When SrLaAgIn (F-43m) is calculated with HSE06, the electronic DOS in a window of about ±0.2 eV centered on the Fermi energy is 0.624 states/eV per atom and the average v_F is 4.735 10⁵ m/s. When the (101) surface of ThCr2Si2-type BaRu2As2 (I4/mmm) (11.8 Å film) is calculated with r²SCAN, the work function Φ is 4.19 eV. We ran LDA on a (101̄1) slab of AlB2-type TiB₂ (#191) (12.1 Å film) and found that its calculated bandgap energy is 0.00 eV. In experiments on bulk TiB2 (P6/mmm), the band gap is 0 eV (a metal, no gap). When a (101̄0) slab of Ga₂MnMg₆ (#189) (6.9 Å film) is calculated with r²SCAN (remark: not the ground state), the surface energy σ is 0.77 J/m^2. When the (11-20) surface of La2Y3 (R-3m) (5.4 Å film) is calculated with PBEsol, the electronic DOS in a window of about ±0.2 eV centered on the Fermi energy is 1.815 states/eV per atom. We ran HSE06 on an Ag-for-Cu substitution (Ag_Cu) in NiAs-type CuSn (1 in 16) (remark: doubtful) and found that its electronic DOS in a window of about ±0.4 eV centered on the Fermi energy is 0.253 states/eV per atom. When Ti6RuCu5 (P4mm) is calculated with vdW-DF2, the electronic DOS in a window of about ±0.4 eV centered on the Fermi energy is 0.723 states/eV per atom. We ran AM05 on a (100) slab of Rh₂YAs₂ (#129) (4.2 Å film) and found that its electronic DOS in a window of about ±0.2 eV centered on the Fermi energy is 0.836 states/eV per atom. When a (110) slab of Cu₅Mo (#123) (9.0 Å film) is calculated with r²SCAN, the mean nearest-neighbour distance is 2.487 Å, the slab thickness between the outermost nuclei is 7.124 Å and the minimum interatomic distance is 2.439 Å. We ran HSE06 on a (110) slab of ordered Hf₀.₈Zr₀.₂C (#87) (5.2 Å film) (remark: doubtful: it includes the strain energy of another functional's geometry) and found that its surface energy σ is 3.05 J/m^2. We ran PBEsol on a neutral missing Pd atom (V_Pd) (next to 2 Co, 6 Ni and 5 Pd) in Ni₅Pd₂Co₃ (#8) (30-atom cell) and found that its electronic DOS in a window of about ±0.4 eV centered on the Fermi energy is 1.301 states/eV per atom, its spin polarization P close to the Fermi level is -67.57 %, its total magnetic moment per cell is 27.38 Bohr magnetons and its largest atomic spin magnetic moment is 1.903 Bohr magnetons. We ran PBEsol+DMFT on Cd substituting for Cr in MgMnCr4Se8 (I-4m2) (1 in 8) and found that its maximum long-time d-shell magnetic moment in the paramagnetic phase is 4.699 Bohr magnetons and its largest instantaneous d-shell magnetic moment is 4.735 Bohr magnetons.